Computed values

crystal; space group; case; functional; E_surf [J/m^2]
SrZnOS; P6_3mc; (11-20)-oriented surface; r2SCAN; 0.71
Pr2ScSi2; P4/mbm; (221)-oriented surface; r2SCAN; 1.26
In2Ti5N3; R-3m; (01-15)-oriented surface; PBEsol; 1.73
Fe4Ir; I4/m; (231) surface; r2SCAN; 2.69